Task: estimate the PET-OMAD-S (machine-learned potential) result for Ca6Sb3Br2Cl (P31m, #157).
Answer: bulk modulus K 30 GPa

In experiments on Ni (Fm-3m), the bulk modulus is 186 GPa (300 K).
Q: What does PBE give for fcc Ni?
A: The bulk modulus K is 195 GPa.

When CaO (Fm-3m) is measured, the bulk modulus is 114 GPa (rocksalt, adiabatic).
Q: What does rigid-ion Morse (force field) give for rocksalt CaO?
A: The bulk modulus K is 120 GPa.

Q: What does MACE-MPA-0 (machine-learned potential) give for Ni2AuSn (Fm-3m, #225)?
A: The bulk modulus K is 157 GPa.